Simulation summary

According to rev-vdW-DF2, a (110) slab of lead sulphide (PbS) (thickness ~8 Å, Ge replacing the outermost Pb atoms) has a mean NN distance of 2.642 Å, a thickness d from the bottommost to the topmost atom of 5.875 Å and a nearest-neighbor distance between a substituted site and the rest of the film of 2.554 Å.

At the DFT (PBE) level, a two-dimensional (2D) nanosheet of Pb2SO (remark: doubtful: the cell and its end members may not have kept one structure) shows a ΔE_mix vs. isostructural 2D PbO and 2D PbS of 259.6 meV atom⁻¹.